Simulation summary

Calculations on a Pd-for-Hf substitution (Pd_Hf) in ordered Hf0.5Zr0.5O2 (P21) (an ordered alloy) with HSE (remark: less sure for a partly filled d or f shell; a charge may not be stable; the host's gap may be too narrow) yield a trap level E_t − E_v (0/+) of 0.83 eV and a trap depth E_c − E_t (0/+) of 4.90 eV.